First-principles data

| compound | space group | functional | result |
|---|---|---|---|
| monoclinic sodium ruthenium chloride (Na3RuCl7) | Cm, #8 | r2SCAN+rVV10 | calculated minimum direct band gap 0.51 eV |
| cubic Sc<sub>3</sub>AlO | Pm-3m | r²SCAN | nearest-neighbour Sc–O distance 2.19 Å; nearest-neighbour Sc–Al distance 3.09 Å |